Computed values

Crystal; Space group; Case; Method; Remark; Result
quartz (O₂Si); #154; F–Hf complex (F_{O}–Hf_{Si}), charge -1; DFT-r2SCAN; such values missed their lab check; "ΔEB(Si 2p) w.r.t. perfect bulk (initial-state approx., 1 atom, 2.3 Å from defect center) -2.17 eV; ΔEB(O 1s) w.r.t. perfect bulk (initial-state approx., 1 atom, 2.3 Å from defect center) -1.48 eV; ΔEB(O 1s) w.r.t. perfect bulk (initial-state approx., 1 atom, 2.4 Å from defect center) -1.52 eV; ΔEB(O 1s) w.r.t. perfect bulk (initial-state approx., 1 atom, 2.8 Å from defect center) -1.80 eV; ΔEB(O 1s) w.r.t. perfect bulk (initial-state approx., 1 atom, 3.1 Å from defect center) -1.24 eV; ΔEB(O 1s) w.r.t. perfect bulk (initial-state approx., 1 atom, 3.2 Å from defect center) -0.93 eV"
gas-phase dissociative ionization e⁻ + CoCp(CO)(NH3) → CoCp(NH3) + CO⁺ + 2 e⁻; -; -; r2SCAN-D4//ωB97X-D3(BJ); "not checked against measurements; the double hybrid and the other functionals disagree; a ground state's spin is unsure"; thermochemical threshold Eth(0 K) 15.49 eV
ionizing collision of an electron with a free NiFCl molecule producing NiCl + F⁺ + 2e; -; -; r2SCAN-D4//ωB97X-D3(BJ); not checked against measurements; thermochemical threshold Eth(0 K) 22.63 eV
β-Si₃N₄(0001) surface with 6.0 NH₂ and 6.0 NH groups per nm²; -; "Ga atom (in C2H7GaN; bonded to N and C, and to 2 N of the surface) of the adsorbed product of the step N-GaEt2* + NH3 → N-GaEt(NH2)* + C2H6 (earlier: GaEt3 binds at N-H and loses Et as C2H6), coverage 0.67 per nm²"; HSE06 ΔSCF on r2SCAN+rVV10 geometries; "its lab check passed, but had no case like this; its calibration, in a metal, may not carry over; the product may have lower forms"; Ga 2p3/2 binding energy (referenced to the vacuum level of the adsorbate-free surface, calibrated to one measured line) 1120.70 eV
MoOF₄_ads + AlH₃_ads → AlH₃F_ads + MoOF₃_ads over Mo(110); -; -; harmonic transition-state theory on optB88-vdW//rev-vdW-DF2; "the same calculation in rev-vdW-DF2 missed its lab check on barriers; a reactant or product has no intact minimum; further bonds break past the saddle"; "common logarithm of the rate constant of the forward reaction in s⁻¹ per site, at 200 °C and unit coverages 8.1; common logarithm of the rate constant of the forward reaction in s⁻¹ per site, at 300 °C and unit coverages 8.9; common logarithm of the rate constant of the forward reaction in s⁻¹ per site, at 400 °C and unit coverages 9.4"
hydroxylated m-HfO₂(1̄11) slab with 2.3 singly coordinated and 2.3 bridge-bonded OH groups per nm² of surface; -; "surface O atom (bonded to H and 2 Hf; 0.3 Å below the adsorbate-free surface's top heavy atom) beside intact adsorbed O3, coverage 0.76 per nm²"; HSE06 ΔSCF on r2SCAN+rVV10 geometries; its lab check passed, but had no case like this; "O 1s binding energy (referenced to the vacuum level of the adsorbate-free surface, calibrated to one measured line) 536.31 eV; O 1s BE shift from the substrate signal 1.12 eV"
gaseous Ni(PF3)2; -; name: bis(trifluorophosphine)nickel; PBE0-D3(BJ)//ωB97X-D3(BJ); "not checked against measurements; the double hybrid and the other functionals disagree"; "vertical ionization potential 8.09 eV; adiabatic ionization energy (AIE) 7.21 eV; adiabatic electron affinity 0.97 eV; anion VDE 1.22 eV"
Ga-Zn-O in the amorphous phase (Ga:Zn at. ratio 1:2); -; "Ga atom (bonded to 4 O; to 5 O without the defect; 3.87 Å from the defect) at an O vacancy holding one H (charge -1; as H on metal; the missing O was bonded to 2 Ga and 1 Zn; nearest metals Ga at 1.6 Å, Ga at 1.7 Å, Zn at 2.1 Å, Zn at 2.6 Å and Zn at 3.5 Å)"; DFT-r2SCAN; "not checked against measurements; a learned potential made the glass; metals trap two of the electrons, and in HSE06 such forms are almost never as stable as charge +1; without the cell's charged background, about 0.2 eV higher per unit of positive charge; with the core hole its sign may differ"; "initial-state Ga 1s binding energy relative to the average for gallium in the defect-free film 0.12 eV; initial-state Ga 1s core-level shift (CLS) from the same atom's binding energy in the pristine structure -0.03 eV"